DFT results

At the r2SCAN meta-GGA level, Zr$_2$NiAl$_5$ [Pbam, orthorhombic] shows a L* (CIELAB colour) of 76, an a* coordinate in CIELAB color space of 1, a CIELAB yellow-blue coordinate b* of 1 and a CIELAB chroma of 1.